Simulation summary

Si2CN4 (Aea2), Cd on C's site by r²SCAN → distance from the Cd atom to its nearest neighbour, N (charge +3) 2.31 Å, displacement of the Cd atom from the lattice site (charge +3) 2.46 Å, distance from the Cd atom to its nearest neighbour, N (charge +2) 2.37 Å, displacement of the Cd atom from the lattice site (charge +2) 1.95 Å, distance from the Cd atom to its nearest neighbour, Si (charge 0) 2.67 Å, displacement of the Cd atom from the lattice site (charge 0) 0.43 Å